Relaxed structures from a DFT study of a Si dangling bond (backed by two Si and one Ge, a model of the Pb1 centre) near the interface of SiO2 on Si0.75Ge0.25(001) strained to Si

They can include metastable forms and reference structures, such as a clean host or a free molecule. Learned potentials proposed many of the starting structures, and made any amorphous part.

A reaction's end (Ge20H9NO69Si113), relaxed in r2SCAN:
212
Lattice="10.8886 0 0 0 10.8886 0 0.5327 0.1803 30.2467" pbc="T T T"
O 2.841 8.207 0.16
O 8.349 2.709 0.261
Si 1.689 7.103 0.602
Si 3.973 9.322 0.628
Si 1.311 1.302 0.736
Si 4.456 4.087 0.654
Si 7.289 1.548 0.774
Si 7.476 7.384 0.78
Si 9.178 9.095 0.776
Si 9.457 3.785 0.854
Si 2.85 5.413 1.842
Si 2.863 0.054 1.972
Si 8.339 5.532 1.986
Si 0.131 8.201 1.987
Si 5.604 8.216 1.959
Si 5.722 2.754 2.078
Si 8.33 10.852 2.118
Si 0.068 2.628 2.198
Si 4.233 1.415 3.344
Si 1.52 4.097 3.329
Si 4.221 6.789 3.268
Si 1.495 9.575 3.349
Si 7.017 4.163 3.416
Si 9.716 6.82 3.393
Si 6.869 9.571 3.423
Si 9.633 1.3 3.54
Si 2.889 2.784 4.719
Si 2.887 8.194 4.663
Si 8.312 8.209 4.724
Ge 5.524 0.041 4.808
Si 8.328 2.78 4.802
Ge 0.156 5.434 4.779
Ge 5.547 5.465 4.756
Ge 0.147 10.843 4.853
Ge 1.541 6.873 6.142
Ge 1.526 1.431 6.165
Ge 6.933 1.444 6.193
Si 4.191 4.11 6.168
Si 9.668 4.095 6.201
Ge 6.95 6.87 6.157
Si 4.161 9.528 6.156
Si 9.617 9.512 6.201
Si 8.304 5.47 7.543
Si 5.55 8.226 7.542
Si 11.007 8.194 7.545
Si 2.848 10.91 7.545
Si 5.544 2.792 7.564
Si 11.019 2.763 7.575
Si 2.871 5.486 7.551
Si 8.296 10.923 7.557
Si 4.177 1.422 8.892
Si 9.629 1.417 8.93
Si 1.506 4.122 8.908
Si 6.931 4.13 8.914
Si 9.648 6.845 8.9
Si 4.201 6.873 8.922
Si 1.472 9.563 8.902
Si 6.914 9.578 8.907
Si 8.294 8.221 10.243
Ge 5.519 0.061 10.286
Si 2.869 2.793 10.283
Si 8.279 2.795 10.3
Ge 5.557 5.486 10.315
Ge 10.997 5.461 10.29
Si 2.847 8.25 10.283
Ge 10.984 10.912 10.31
Ge 1.503 1.443 11.691
Ge 6.87 1.47 11.717
Si 4.186 4.123 11.721
Si 9.617 4.133 11.704
Ge 1.503 6.862 11.689
Ge 6.965 6.889 11.707
Si 9.582 9.546 11.678
Si 4.154 9.612 11.702
Si 10.981 2.79 13.047
Si 10.935 8.18 13.029
Si 5.549 8.281 13.02
Si 8.202 10.901 13.025
Si 2.837 0.087 13.125
Si 2.875 5.497 13.098
Si 8.313 5.498 13.119
Si 5.514 2.837 13.174
Si 9.563 1.397 14.302
Si 1.399 9.541 14.331
Si 1.45 4.141 14.413
Si 4.273 6.919 14.397
Si 6.935 4.204 14.518
Si 9.623 6.893 14.51
Si 6.866 9.585 14.452
Si 4.139 1.483 14.561
Si 10.849 10.848 15.606
Si 2.822 8.257 15.658
Si 8.304 2.756 15.782
Si 8.26 8.283 15.839
Si 2.929 3.055 15.882
Ge 11.03 5.519 15.883
Ge 5.769 5.774 15.906
Ge 5.539 10.977 15.896
O 0.966 0.996 16.385
Si 4.117 4.641 17.044
Si 9.973 3.765 17.099
Si 1.815 6.727 17.084
Si 4.036 9.588 17.116
Si 9.384 9.86 17.114
Si 7.206 1.225 17.183
O 2.235 2.766 17.407
Si 0.748 2.128 17.514
Ge 7.115 7.065 17.532
O 3.012 5.733 17.587
O 8.322 0.116 17.66
H 3.129 10.463 17.917
O 4.669 3.796 18.319
O 1.174 7.462 18.379
O 6.654 2.013 18.501
O 10.062 9.212 18.459
Si 5.471 8.49 18.581
O 0.357 1.386 18.894
N 9.458 4.225 18.853
H 1.485 4.448 18.962
Si 5.995 3.373 19.124
O 7.034 4.575 19.117
O 9.678 6.677 19.172
Si 10.71 7.891 19.16
H 9.033 3.389 19.26
Si 8.295 5.695 19.297
H 10.335 4.377 19.357
O 5.984 9.802 19.467
H 1.298 4.848 19.559
O 4.793 7.475 19.682
Si 10.906 1.313 20.466
O 5.557 3.038 20.628
O 11.207 8.293 20.649
O 9.3 1.178 20.715
O 8.128 5.896 20.956
Si 5.685 10.303 20.986
O 4.62 0.623 21.13
O 0.504 2.708 21.099
O 0.737 10.905 21.113
Si 4.731 7.514 21.3
O 3.095 2.703 21.524
Si 4.611 2.179 21.596
O 7.06 10.865 21.599
O 3.215 7.148 21.723
Si 11.007 9.51 21.68
O 1.65 4.939 21.771
O 5.115 9.016 21.797
Si 8.609 0.237 21.861
O 5.756 6.457 21.947
O 9.408 9.719 21.886
Si 1.685 3.32 22.014
Si 7.221 5.865 22.299
Si 2.466 6.046 22.623
O 7.072 4.346 22.869
O 5.236 2.389 23.08
O 0.83 9.187 23.083
O 8.786 0.963 23.284
O 3.597 5.191 23.4
O 1.317 2.911 23.525
O 7.813 6.783 23.516
O 1.523 6.743 23.722
Si 6.253 3.375 23.876
H 1.85 3.257 24.249
Si 0.722 8.05 24.225
O 10.084 7.635 24.447
Si 8.172 1.144 24.761
O 7.24 2.461 24.768
O 5.425 4.279 24.937
Si 4.02 5.057 24.942
Si 8.636 7.102 24.873
O 7.304 10.709 25.153
O 2.819 4.181 25.606
O 4.149 6.518 25.603
O 1.326 8.609 25.598
O 8.776 5.72 25.725
O 9.421 1.385 25.76
O 7.981 8.249 25.834
O 5.488 8.8 25.987
H 2.875 10.55 26.105
Si 6.962 9.476 26.153
O 0.827 2.677 26.455
Si 4.603 7.628 26.691
Si 2.184 9.407 26.711
Si 10.218 2.202 26.898
Si 2.111 3.541 26.913
O 9.392 3.56 27.238
Si 9.026 5.144 27.215
O 3.287 8.35 27.301
O 3.198 2.576 27.61
O 5.359 4.135 27.681
O 7.014 10.126 27.654
O 5.461 6.821 27.815
O 1.721 4.752 27.899
O 10.26 5.991 27.875
O 1.18 9.954 27.858
O 5.468 1.423 27.969
O 10.396 1.164 28.133
O 7.674 5.356 28.072
Si 4.656 2.788 28.272
Si 6.092 5.428 28.36
Si 6.236 0.192 28.714
Si 0.627 5.529 28.799
Si 11.073 10.758 28.847
O 9.96 9.733 29.441
O 1.398 6.756 29.517
O 5.159 10.174 29.524
H 7.728 7.338 29.589
O 7.287 0.897 29.716
O 4.495 3.08 29.86
O 10.923 4.484 29.869
H 2.357 2.428 29.986
O 5.838 5.335 29.966
O 0.979 0.356 30.162

A reaction's end (Ge20H9NO69Si113), relaxed in r2SCAN:
212
Lattice="10.8886 0 0 0 10.8886 0 0.5327 0.1803 30.2467" pbc="T T T"
O 2.822 8.203 0.147
O 8.337 2.713 0.245
Si 4.416 4.119 0.645
Si 1.665 7.107 0.593
Si 3.943 9.326 0.624
Si 1.288 1.294 0.718
Si 9.149 9.107 0.741
Si 7.259 1.571 0.763
Si 9.451 3.785 0.833
Si 7.46 7.382 0.752
Si 2.82 5.42 1.843
Si 5.588 8.209 1.935
Si 2.833 0.044 1.966
Si 8.329 5.529 1.96
Si 0.102 8.207 1.96
Si 5.693 2.771 2.056
Si 8.299 10.852 2.09
Si 0.055 2.62 2.181
Si 4.221 1.405 3.322
Si 1.511 4.079 3.318
Si 4.212 6.78 3.253
Si 1.477 9.556 3.337
Si 7.01 4.155 3.393
Si 9.707 6.809 3.37
Si 6.859 9.554 3.402
Si 9.621 1.28 3.514
Si 2.876 8.173 4.646
Si 2.883 2.763 4.706
Ge 5.541 5.449 4.736
Si 8.303 8.189 4.704
Si 8.317 2.756 4.773
Ge 0.146 5.415 4.756
Ge 0.131 10.821 4.835
Ge 5.513 10.911 4.784
Ge 1.526 1.395 6.143
Si 4.2 4.08 6.149
Ge 1.543 6.837 6.125
Ge 6.951 6.84 6.138
Si 4.158 9.498 6.132
Ge 6.936 1.411 6.169
Si 9.668 4.058 6.17
Si 9.615 9.477 6.184
Si 11.018 2.723 7.548
Si 5.552 2.755 7.544
Si 2.877 5.447 7.532
Si 8.307 5.425 7.511
Si 5.546 8.191 7.518
Si 11.008 8.152 7.526
Si 2.848 10.87 7.523
Si 8.296 10.885 7.538
Si 4.189 1.374 8.862
Si 9.641 1.367 8.909
Si 1.521 4.064 8.877
Si 6.953 4.082 8.894
Si 4.208 6.831 8.906
Si 9.656 6.783 8.871
Si 1.48 9.514 8.883
Si 6.917 9.532 8.883
Si 8.291 8.152 10.203
Si 2.877 2.725 10.256
Si 8.303 2.743 10.285
Ge 5.574 5.434 10.285
Ge 11.018 5.399 10.254
Si 2.853 8.203 10.272
Ge 5.525 10.901 10.263
Ge 10.992 10.855 10.291
Si 9.591 9.456 11.629
Ge 1.534 1.359 11.678
Ge 6.893 1.407 11.693
Si 4.209 4.057 11.672
Si 9.674 4.059 11.685
Ge 1.516 6.79 11.665
Ge 6.971 6.836 11.691
Si 4.164 9.569 11.688
Si 11.043 2.71 13.045
Si 10.939 8.104 12.997
Si 5.541 8.226 13.006
Si 8.219 10.801 12.97
Si 5.519 2.768 13.137
Si 2.922 5.431 13.053
Si 8.36 5.439 13.06
Si 2.844 10.892 13.148
Si 9.618 1.247 14.23
Si 1.439 9.379 14.335
Si 1.554 4.073 14.395
Si 6.992 4.127 14.42
Si 4.243 6.887 14.385
Si 6.862 9.531 14.429
Si 9.653 6.803 14.492
Si 4.166 1.424 14.567
Si 8.31 2.598 15.614
Si 10.907 10.71 15.586
Ge 11.076 5.396 15.817
Ge 5.839 5.736 15.763
Si 2.692 8.005 15.761
Si 8.271 8.226 15.796
Si 3.026 3.019 15.941
Ge 5.516 10.883 15.916
O 1.097 0.837 16.307
Si 10.005 3.551 16.865
Si 4.305 4.638 17.037
Si 7.236 1.17 17.115
Si 3.881 9.53 17.058
Si 9.379 9.786 17.097
Si 0.769 1.98 17.397
O 2.255 2.674 17.426
Si 1.73 6.379 17.369
Ge 6.933 7.186 17.484
O 3.266 5.775 17.604
O 8.332 10.945 17.607
H 2.99 10.468 17.799
H 9.558 3.912 18.23
O 5.062 4.003 18.336
O 6.825 2.038 18.439
O 1.065 7.521 18.366
O 9.845 9.072 18.507
H 1.703 4.149 18.595
Si 5.304 8.558 18.585
O 11.215 1.261 18.78
N 1.272 5.046 18.812
H 11.171 4.91 18.997
Si 6.357 3.433 19.104
O 7.587 4.5 19.171
O 9.622 6.469 19.182
Si 10.59 7.802 19.174
Si 8.025 6.067 19.371
O 5.888 9.867 19.425
H 1.686 5.363 19.687
O 4.763 7.529 19.764
Si 10.932 1.268 20.364
O 5.868 3.141 20.605
O 9.342 1.214 20.721
O 11.018 8.184 20.689
O 0.692 2.634 20.928
Si 5.632 10.426 20.927
O 4.659 0.824 21.023
O 7.774 6.369 20.966
O 0.714 10.815 20.991
O 3.282 3.014 21.249
Si 4.578 7.685 21.366
Si 4.746 2.378 21.47
O 7.048 10.895 21.525
Si 10.942 9.484 21.648
O 1.601 4.973 21.707
O 3.052 7.259 21.72
Si 8.588 0.293 21.837
Si 1.811 3.343 21.846
O 4.925 9.222 21.767
O 9.369 9.768 21.92
O 5.543 6.702 22.202
Si 7.044 6.147 22.404
Si 2.36 6.097 22.606
O 7.019 4.588 22.873
O 5.236 2.573 23.004
O 0.814 9.192 23.033
O 8.695 1.036 23.258
O 1.575 2.795 23.338
O 3.508 5.267 23.376
O 7.734 7.006 23.593
O 1.377 6.728 23.706
Si 6.233 3.544 23.843
H 2.026 3.202 24.087
Si 0.687 8.1 24.214
O 10.042 7.77 24.505
Si 8.087 1.24 24.732
O 7.216 2.604 24.712
O 5.378 4.408 24.913
Si 3.946 5.138 24.919
Si 8.598 7.249 24.94
O 7.188 10.828 25.141
O 1.379 8.659 25.54
O 2.778 4.201 25.554
O 4.037 6.593 25.596
O 9.336 1.447 25.738
O 8.726 5.84 25.745
O 7.97 8.398 25.902
O 5.448 8.844 25.949
Si 6.889 9.582 26.148
H 2.851 10.638 26.108
O 0.766 2.704 26.384
Si 4.553 7.69 26.674
Si 2.165 9.479 26.69
Si 10.161 2.252 26.866
Si 2.04 3.579 26.855
O 9.361 3.628 27.199
Si 8.97 5.206 27.218
O 3.268 8.441 27.312
O 3.111 2.63 27.595
O 6.931 10.211 27.646
O 5.269 4.184 27.658
O 1.628 4.81 27.804
O 5.416 6.864 27.779
O 1.11 9.999 27.8
O 10.18 6.048 27.922
O 5.378 1.473 27.967
O 10.347 1.213 28.101
O 7.601 5.365 28.053
Si 4.568 2.84 28.26
Si 6.022 5.465 28.339
Si 6.157 0.257 28.719
Si 0.58 5.553 28.783
Si 11.019 10.797 28.81
O 9.914 9.765 29.407
O 1.382 6.756 29.503
O 5.105 10.216 29.528
H 7.712 7.331 29.563
O 7.226 0.956 29.699
O 4.429 3.129 29.848
O 10.921 4.47 29.842
O 5.775 5.377 29.944
H 2.347 2.416 29.974
O 0.94 0.374 30.123

A reaction's end (Ge20H9NO69Si113), relaxed in r2SCAN:
212
Lattice="10.8886 0 0 0 10.8886 0 0.5327 0.1803 30.2467" pbc="T T T"
O 2.826 8.202 0.143
O 8.341 2.714 0.242
Si 4.415 4.127 0.633
Si 1.666 7.109 0.588
Si 3.949 9.323 0.619
Si 1.293 1.29 0.707
Si 9.154 9.111 0.741
Si 7.261 1.573 0.757
Si 9.454 3.785 0.832
Si 7.465 7.384 0.753
Si 2.821 5.422 1.84
Si 5.592 8.209 1.935
Si 2.839 0.045 1.96
Si 5.696 2.779 2.047
Si 8.333 5.53 1.962
Si 0.107 8.21 1.961
Si 8.302 10.856 2.089
Si 0.058 2.614 2.175
Si 4.227 1.41 3.316
Si 1.512 4.077 3.314
Si 4.214 6.781 3.253
Si 1.483 9.559 3.335
Si 7.012 4.157 3.394
Si 9.712 6.811 3.37
Si 6.862 9.556 3.401
Si 9.624 1.282 3.515
Si 2.881 8.177 4.648
Si 2.888 2.764 4.703
Ge 5.543 5.452 4.738
Si 8.307 8.192 4.704
Ge 5.518 0.028 4.782
Si 8.322 2.76 4.776
Ge 0.151 5.415 4.755
Ge 0.136 10.824 4.834
Ge 1.533 1.397 6.143
Ge 1.546 6.838 6.124
Ge 6.954 6.844 6.139
Si 4.164 9.505 6.134
Ge 6.94 1.414 6.171
Si 4.201 4.082 6.151
Si 9.674 4.063 6.175
Si 9.62 9.481 6.184
Si 0.138 2.724 7.549
Si 5.558 2.761 7.545
Si 2.878 5.449 7.535
Si 8.313 5.434 7.515
Si 5.552 8.198 7.522
Si 11.012 8.156 7.526
Si 2.856 10.876 7.529
Si 8.301 10.889 7.541
Si 4.199 1.383 8.87
Si 9.649 1.37 8.911
Si 1.522 4.067 8.886
Si 6.96 4.088 8.895
Si 4.214 6.832 8.904
Si 9.657 6.796 8.878
Si 1.487 9.514 8.882
Si 6.923 9.538 8.89
Si 8.297 8.165 10.22
Si 2.894 2.742 10.266
Si 8.312 2.749 10.286
Ge 5.585 5.444 10.288
Ge 11.005 5.397 10.26
Si 2.857 8.198 10.27
Ge 5.538 10.913 10.273
Ge 11.001 10.854 10.292
Si 9.599 9.47 11.648
Ge 1.54 1.37 11.666
Ge 6.915 1.418 11.704
Si 4.235 4.07 11.69
Si 9.655 4.071 11.707
Ge 1.518 6.778 11.659
Ge 6.98 6.838 11.705
Si 4.173 9.565 11.678
Si 11.049 2.722 13.031
Si 10.928 8.07 12.992
Si 5.561 8.243 13.009
Si 8.247 10.833 13.004
Si 2.923 5.434 13.061
Si 8.331 5.435 13.112
Si 2.858 10.898 13.122
Si 5.559 2.786 13.156
Si 9.639 1.305 14.266
Si 1.409 9.404 14.273
Si 1.577 4.039 14.387
Si 4.255 6.898 14.38
Si 6.887 9.541 14.441
Si 4.206 1.411 14.53
Si 6.971 4.147 14.528
Si 9.652 6.788 14.522
Si 10.913 10.722 15.561
Si 8.403 2.664 15.712
Si 2.782 8.17 15.699
Ge 11.109 5.353 15.81
Si 8.263 8.232 15.828
Si 3.06 2.962 15.9
Ge 5.742 5.77 15.87
Ge 5.574 10.927 15.917
O 1.206 0.709 16.298
H 8.178 5.094 16.842
H 8.764 5.554 16.819
Si 10.187 3.494 17
Si 4.171 4.607 17.08
Si 1.785 6.576 17.109
Si 3.906 9.653 17.092
Si 9.415 9.793 17.092
Si 7.294 1.196 17.15
Si 0.915 1.868 17.393
O 2.398 2.541 17.401
Ge 6.867 7.267 17.521
O 2.985 5.599 17.654
O 8.369 10.944 17.654
H 2.992 10.584 17.801
O 6.826 2.08 18.446
O 4.908 3.928 18.363
O 1.06 7.215 18.421
O 10.039 9.07 18.427
Si 5.269 8.621 18.617
N 9.902 3.862 18.658
O 0.452 1.129 18.765
Si 6.239 3.435 19.119
H 9.314 3.268 19.221
H 10.654 4.244 19.212
O 7.371 4.589 19.175
O 9.515 6.562 19.185
Si 10.621 7.747 19.167
Si 7.952 6.106 19.391
O 5.881 9.902 19.464
O 4.704 7.575 19.764
Si 10.991 1.216 20.337
O 5.817 3.088 20.623
O 9.386 1.167 20.671
O 11.071 8.173 20.663
O 0.692 2.606 20.889
O 7.77 6.37 21.003
Si 5.648 10.415 20.985
O 0.759 10.79 21.03
O 4.637 0.775 21.108
O 3.256 2.966 21.299
Si 4.558 7.675 21.379
Si 4.711 2.338 21.519
O 7.075 10.907 21.535
O 1.594 4.978 21.617
Si 10.97 9.452 21.646
Si 8.627 0.279 21.818
Si 1.776 3.358 21.814
O 3.032 7.292 21.755
O 4.989 9.181 21.817
O 9.39 9.743 21.895
O 5.5 6.631 22.164
Si 7.009 6.119 22.414
Si 2.328 6.077 22.558
O 7.015 4.555 22.866
O 5.229 2.541 23.04
O 0.811 9.149 23.046
O 8.739 1.034 23.237
O 1.467 2.865 23.317
O 3.47 5.241 23.345
O 7.642 6.985 23.63
O 1.328 6.665 23.674
Si 6.231 3.524 23.851
H 1.931 3.262 24.062
Si 0.65 8.033 24.2
O 9.992 7.726 24.446
Si 8.116 1.231 24.709
O 7.231 2.588 24.707
O 5.368 4.408 24.899
Si 3.933 5.139 24.881
Si 8.561 7.224 24.94
O 7.223 10.811 25.117
O 4.045 6.604 25.54
O 2.773 4.217 25.551
O 1.314 8.554 25.56
O 9.357 1.441 25.724
O 8.71 5.818 25.748
O 7.973 8.383 25.917
O 5.455 8.852 25.931
H 2.776 10.575 26.006
Si 6.901 9.58 26.136
O 0.77 2.713 26.384
Si 4.556 7.687 26.634
Si 2.128 9.428 26.651
Si 2.046 3.586 26.849
Si 10.169 2.247 26.859
O 9.356 3.614 27.205
Si 8.968 5.192 27.22
O 3.266 8.431 27.275
O 3.117 2.63 27.585
O 5.282 4.174 27.649
O 6.937 10.218 27.63
O 5.415 6.854 27.739
O 1.639 4.809 27.813
O 1.106 9.976 27.782
O 10.183 6.037 27.914
O 5.376 1.468 27.967
O 10.358 1.203 28.092
O 7.605 5.363 28.066
Si 4.572 2.838 28.252
Si 6.021 5.465 28.323
Si 6.164 0.254 28.711
Si 0.583 5.552 28.78
Si 11.03 10.786 28.796
O 9.922 9.764 29.408
O 1.378 6.761 29.501
O 5.119 10.206 29.524
H 7.715 7.332 29.564
O 7.231 0.954 29.694
O 4.431 3.132 29.841
O 10.925 4.475 29.845
O 5.757 5.393 29.929
H 2.351 2.423 29.973
O 0.965 0.363 30.101

A reaction's end (Ge20H9NO69Si113), relaxed in r2SCAN:
212
Lattice="10.8886 0 0 0 10.8886 0 0.5327 0.1803 30.2467" pbc="T T T"
O 2.822 8.202 0.147
O 8.337 2.712 0.245
Si 4.416 4.118 0.645
Si 1.665 7.106 0.593
Si 3.943 9.325 0.625
Si 1.288 1.293 0.717
Si 9.149 9.106 0.741
Si 7.259 1.57 0.763
Si 9.451 3.784 0.833
Si 7.46 7.381 0.752
Si 2.821 5.419 1.843
Si 5.588 8.207 1.935
Si 2.833 0.043 1.966
Si 8.328 5.528 1.96
Si 0.102 8.206 1.96
Si 5.692 2.77 2.056
Si 8.299 10.851 2.091
Si 0.055 2.619 2.181
Si 4.221 1.405 3.322
Si 1.51 4.079 3.318
Si 4.212 6.779 3.253
Si 1.476 9.555 3.337
Si 7.01 4.154 3.393
Si 9.707 6.809 3.37
Si 6.858 9.553 3.402
Si 9.621 1.279 3.514
Si 2.875 8.172 4.646
Si 2.882 2.762 4.706
Ge 5.541 5.448 4.736
Si 8.302 8.188 4.704
Si 8.317 2.756 4.773
Ge 0.145 5.415 4.756
Ge 0.13 10.821 4.835
Ge 5.513 10.911 4.784
Ge 1.525 1.395 6.143
Si 4.199 4.08 6.149
Ge 1.542 6.837 6.125
Ge 6.95 6.84 6.138
Si 4.157 9.498 6.132
Ge 6.935 1.411 6.169
Si 9.667 4.058 6.17
Si 9.614 9.477 6.184
Si 11.017 2.723 7.547
Si 5.551 2.755 7.544
Si 2.876 5.447 7.532
Si 8.306 5.425 7.511
Si 5.545 8.191 7.518
Si 11.007 8.153 7.526
Si 2.847 10.87 7.523
Si 8.295 10.885 7.537
Si 4.188 1.374 8.862
Si 9.639 1.368 8.909
Si 1.52 4.064 8.877
Si 6.952 4.083 8.893
Si 4.207 6.831 8.906
Si 9.654 6.784 8.871
Si 1.478 9.514 8.883
Si 6.916 9.532 8.883
Si 8.29 8.153 10.202
Si 2.876 2.726 10.256
Si 8.302 2.743 10.285
Ge 5.573 5.435 10.285
Ge 11.017 5.399 10.254
Si 2.852 8.203 10.272
Ge 5.524 10.902 10.263
Ge 10.991 10.856 10.29
Si 9.589 9.457 11.629
Ge 1.532 1.36 11.678
Ge 6.891 1.407 11.692
Si 4.207 4.058 11.672
Si 9.673 4.059 11.685
Ge 1.515 6.79 11.665
Ge 6.97 6.836 11.69
Si 4.163 9.569 11.688
Si 11.042 2.711 13.045
Si 10.938 8.105 12.996
Si 5.54 8.227 13.005
Si 8.217 10.802 12.97
Si 5.518 2.769 13.137
Si 2.921 5.432 13.053
Si 8.359 5.439 13.06
Si 2.843 10.893 13.148
Si 9.617 1.248 14.229
Si 1.437 9.38 14.334
Si 1.553 4.074 14.395
Si 6.991 4.127 14.42
Si 4.242 6.888 14.385
Si 6.861 9.532 14.429
Si 9.652 6.804 14.492
Si 4.165 1.425 14.567
Si 8.309 2.599 15.614
Si 10.905 10.711 15.585
Ge 11.074 5.397 15.817
Ge 5.838 5.737 15.763
Si 2.691 8.006 15.761
Si 8.271 8.227 15.796
Si 3.025 3.02 15.942
Ge 5.515 10.884 15.916
O 1.096 0.838 16.306
Si 10.004 3.551 16.865
Si 4.304 4.64 17.037
Si 7.235 1.171 17.115
Si 3.88 9.53 17.058
Si 9.378 9.787 17.096
Si 0.768 1.98 17.397
O 2.254 2.674 17.426
Si 1.729 6.38 17.369
Ge 6.932 7.187 17.483
O 3.266 5.778 17.603
O 8.331 10.946 17.607
H 2.989 10.468 17.799
H 9.559 3.911 18.231
O 5.061 4.004 18.336
O 6.824 2.039 18.439
O 1.066 7.522 18.368
O 9.845 9.073 18.506
H 1.701 4.148 18.594
Si 5.303 8.558 18.585
O 11.215 1.261 18.779
N 1.273 5.047 18.811
H 11.171 4.913 18.999
Si 6.356 3.434 19.104
O 7.586 4.502 19.17
O 9.622 6.47 19.182
Si 10.59 7.803 19.174
Si 8.025 6.068 19.371
O 5.888 9.867 19.424
H 1.688 5.363 19.685
O 4.764 7.529 19.765
Si 10.933 1.27 20.364
O 5.868 3.143 20.605
O 9.344 1.216 20.722
O 11.018 8.186 20.689
O 0.693 2.636 20.925
Si 5.633 10.427 20.926
O 4.66 0.825 21.023
O 7.774 6.368 20.967
O 0.715 10.817 20.992
O 3.282 3.015 21.25
Si 4.579 7.686 21.367
Si 4.746 2.378 21.47
O 7.049 10.897 21.523
Si 10.943 9.486 21.648
O 1.603 4.975 21.703
O 3.053 7.262 21.722
Si 8.589 0.295 21.837
Si 1.812 3.345 21.845
O 4.928 9.223 21.767
O 9.37 9.77 21.921
O 5.543 6.701 22.203
Si 7.045 6.146 22.405
Si 2.361 6.099 22.605
O 7.02 4.588 22.874
O 5.237 2.572 23.003
O 0.815 9.193 23.033
O 8.694 1.037 23.258
O 1.572 2.8 23.337
O 3.507 5.267 23.376
O 7.736 7.005 23.593
O 1.376 6.728 23.705
Si 6.233 3.543 23.844
H 2.025 3.205 24.086
Si 0.687 8.1 24.213
O 10.043 7.771 24.506
Si 8.087 1.239 24.733
O 7.215 2.603 24.714
O 5.377 4.408 24.913
Si 3.945 5.137 24.918
Si 8.599 7.248 24.941
O 7.188 10.826 25.141
O 1.381 8.657 25.54
O 2.777 4.2 25.553
O 4.037 6.592 25.595
O 9.336 1.445 25.738
O 8.727 5.838 25.745
O 7.97 8.396 25.903
O 5.448 8.843 25.949
Si 6.89 9.581 26.149
H 2.851 10.637 26.11
O 0.767 2.702 26.383
Si 4.553 7.688 26.674
Si 2.166 9.478 26.691
Si 10.162 2.25 26.866
Si 2.04 3.578 26.854
O 9.362 3.626 27.199
Si 8.971 5.204 27.218
O 3.268 8.44 27.313
O 3.112 2.628 27.594
O 6.932 10.21 27.646
O 5.27 4.182 27.658
O 1.628 4.807 27.804
O 5.416 6.862 27.778
O 1.109 9.996 27.8
O 10.181 6.047 27.923
O 5.378 1.471 27.967
O 10.348 1.211 28.101
O 7.602 5.364 28.052
Si 4.568 2.839 28.26
Si 6.023 5.463 28.339
Si 6.157 0.256 28.719
Si 0.58 5.551 28.784
Si 11.02 10.795 28.811
O 9.914 9.764 29.407
O 1.383 6.754 29.503
O 5.105 10.214 29.529
H 7.711 7.33 29.563
O 7.226 0.955 29.699
O 4.429 3.128 29.847
O 10.921 4.469 29.842
O 5.775 5.375 29.944
H 2.347 2.415 29.973
O 0.941 0.372 30.123
